Calculated properties

| crystal | system | method | remark | isotropic ⁶⁹Ga hyperfine coupling a [MHz] | axial ⁶⁹Ga hyperfine coupling b (A∥ = a + 2b) [MHz] |
|---|---|---|---|---|---|
| GaN | complex of N-site As and Ga-site Zn, charge 0, spin 1/2, about Cs symmetry, nucleus: Ga with 4 N at 1.93 to 1.95 Å, 5.0 Å from the atom with the most spin, mean of 2 alike | DD-PBE0 on HSE06 geometries | the isotropic part lacks core polarization | 11.0 | 2.09 |